DFT results

We ran DFT-r2SCAN on the (110) surface of ErRh3Si2 (Imma) (ending in half a plane of Si over Rh) and found that its mean E_surf is 2.21 J/m² and its mean tensile surface stress τ (in-plane average) is 1.2 N/m.